{"formula": "Th2CN4", "sg": "P-3m1", "xc": "DFT (r2SCAN)", "density [g/cm³]": 7.69, "energy above competing phases [meV/atom]": -161, "cohesive energy [eV/atom]": 6.98}
{"formula": "GeSe2", "sg": "P-3m1", "xc": "DFT (r2SCAN)", "electron-phonon coupling λ with 0.1 holes per atom in r2SCAN": 0.78, "logarithmic mean energy of the phonons that couple with 0.1 holes per atom in r2SCAN [meV]": 6.7, "superconducting temperature by anisotropic theory with 0.1 holes per atom in r2SCAN [K]": 3.2, "superconducting temperature with 0.1 holes per atom in r2SCAN [K]": 3.0}
{"formula": "GaZnMnTi", "sg": "Pmmm", "xc": "Meep, on r²SCAN", "wire-grid extinction ratio at 193 nm [dB]": 19.9, "wire-grid transmittance at 193 nm [%]": 34}
{"formula": "Ca2Pt6As3", "sg": "P-62m", "case": "(10-10) surface", "xc": "DFT (r2SCAN)", "surface energy [J/m²]": 0.89}
{"formula": "hübnerite (WMnO4)", "case": "temperature: 300", "xc": "Boltzmann equation in PET-OMat, on a structure that the potential relaxed and DFT didn't", "remark": "without scattering by spins", "lattice thermal conductivity along b at 300 K by the Boltzmann equation in a learned potential [W/(m K)]": 3.86, "lattice thermal conductivity along c at 300 K by the Boltzmann equation in a learned potential [W/(m K)]": 7.39}
{"formula": "Sn3Fe2CdCu6S12", "sg": "I-4", "xc": "Boltzmann equation in r²SCAN", "share of the lattice thermal conductivity that is tunnelling between modes at 300 K by the Boltzmann equation in r2SCAN [%]": 4.26, "mean width of the phonons, as a share of their frequency, at 300 K by the Boltzmann equation in r2SCAN [%]": 2.71}
{"formula": "Pt12Th3Sm", "sg": "P4/mmm", "xc": "DFT (r2SCAN)", "bulk modulus [GPa]": 187}
{"formula": "orthorhombic perovskite CrCaO3", "xc": "DFT (PBEsol)", "density [g/cm³]": 4.56, "energy above competing phases [meV/atom]": -13, "states at Fermi level [per eV per atom]": 0.59}
{"formula": "Sr3CoSb2O9", "sg": "C2/m", "xc": "r²SCAN+U+rVV10", "energy of formation [eV per atom]": -2.40}
{"formula": "RhPd3Bi8", "sg": "P2/m", "xc": "DFT (r2SCAN)", "phonon-limited resistivity at 300 K along the best direction in r2SCAN [μΩ cm]": 20.86}
{"formula": "LiScGeO4", "sg": "Pnma", "xc": "DFT (r2SCAN)", "net moment [μB per atom]": 0.00}
{"formula": "HgTh2", "sg": "I4/mcm", "case": "(2 1 1) surface plane", "xc": "r²SCAN+rVV10", "surface energy [J/m²]": 1.30}
{"formula": "CuS2Br6", "sg": "P-1", "xc": "r²SCAN, with a whole hole", "cross-section at the first peak of the S K edge with a whole hole [Mb]": 0.563, "first peak of the S K edge with a whole hole [eV]": 2471.6, "first inflection of the S K edge with a whole hole [eV]": 2471.1, "tallest peak of the S K edge with a whole hole [eV]": 2471.6}
{"formula": "Zn2SiSe4", "sg": "I-42m", "case": "(1 0 1) surface plane", "xc": "r²SCAN+rVV10", "surface energy [J/m²]": 0.44}
{"formula": "HgBeTe2", "sg": "I-42d", "case": "temperature: 300, bands: hse06, doping: 18", "xc": "r²SCAN's bands fitted to HSE06's (with spin-orbit coupling)", "band gap of the bands used, in HSE06 with spin-orbit coupling, negative for an overlap [eV]": 1.56}
{"formula": "SrGe2", "sg": "Pnma", "xc": "DFT (r2SCAN)", "static permittivity": 20.6}
{"formula": "Ga2Sr2S5", "sg": "P-3m1", "case": "temperature: 300, mass of: Sr, mass: 40.1", "xc": "Boltzmann equation in r²SCAN+rVV10, with Sr's mass set to 40.1", "mean lattice thermal conductivity at 300 K by the Boltzmann equation in r2SCAN, with one element's mass changed [W/(m K)]": 5.18, "lattice thermal conductivity in its best direction at 300 K by the Boltzmann equation in r2SCAN, with one element's mass changed [W/(m K)]": 6.97, "lattice thermal conductivity in its worst direction at 300 K by the Boltzmann equation in r2SCAN, with one element's mass changed [W/(m K)]": 1.61, "ratio of the best direction's lattice thermal conductivity to the worst's at 300 K by the Boltzmann equation in r2SCAN, with one element's mass changed": 4.33, "mean lattice thermal conductivity with one isotope of each element at 300 K by the Boltzmann equation in r2SCAN, with one element's mass changed [W/(m K)]": 5.24, "mean width of the phonons, as a share of their frequency, at 300 K by the Boltzmann equation in r2SCAN, with one element's mass changed [%]": 1.73}
{"formula": "GaSr6N5", "sg": "P63/mcm", "xc": "an optimally tuned hybrid (PBE-based)", "tuned share of exact exchange at short range [%]": 15.4, "spread of the Wannier function that it's tuned on [Å²]": 3.24}
{"formula": "SnHgRb2S4", "sg": "C2", "xc": "a fit to the RPA's screening (on r²SCAN's bands)", "inverse range of the screening [Å⁻¹]": 1.20}
{"formula": "CdZr3O", "sg": "Pm-3m", "case": "(1 0 0) surface plane", "xc": "DFT (r2SCAN)", "surface energy [J/m²]": 1.45}
{"formula": "Ti2SnC MAX phase", "sg": "P63/mmc", "xc": "r²SCAN, at 300 K with vibrations", "volume at 300 K with vibrations by r2SCAN [Å³ per atom]": 15.04}
{"formula": "Ta2LaSrO3N3", "sg": "R32", "case": "(01-12) surface plane", "xc": "DFT (r2SCAN)", "surface energy [J/m²]": 1.45}
{"formula": "GaInZn3O6", "sg": "R3m", "case": "temperature: 300", "xc": "Boltzmann equation in PET-MAD, on a structure that the potential relaxed and DFT didn't", "mean lattice thermal conductivity at 300 K by the Boltzmann equation in a learned potential [W/(m K)]": 23.20, "lattice thermal conductivity in its best direction at 300 K by the Boltzmann equation in a learned potential [W/(m K)]": 27.84, "lattice thermal conductivity in its worst direction at 300 K by the Boltzmann equation in a learned potential [W/(m K)]": 13.91, "ratio of the best direction's lattice thermal conductivity to the worst's at 300 K by the Boltzmann equation in a learned potential": 2.00, "mean lattice thermal conductivity with one isotope of each element at 300 K by the Boltzmann equation in a learned potential [W/(m K)]": 24.36, "mean width of the phonons, as a share of their frequency, at 300 K by the Boltzmann equation in a learned potential [%]": 1.19}
{"formula": "Cd5Se4S", "sg": "I-4", "xc": "DFT (r2SCAN)", "density [g/cm³]": 5.39, "energy above competing phases [meV/atom]": 3, "cohesive energy [eV/atom]": 2.61}